According to LAK on r2SCAN geometries, a Zn atom (bonded to 4 O; 3.76 Å from the defect) at an O vacancy holding two H (charge +2; as one H on metal and a hydroxyl; the missing O was bonded to 3 In and 1 Ga; nearest metals In at 2.1 Å, In at 2.2 Å, Ga at 2.3 Å, In at 2.4 Å and Ga at 3.4 Å) in InGaZnO4 in the amorphous state (remark: such values missed their lab check; a learned potential made the glass) has a ⁶⁷Zn quadrupole coupling constant (C_Q) of 23.2 MHz.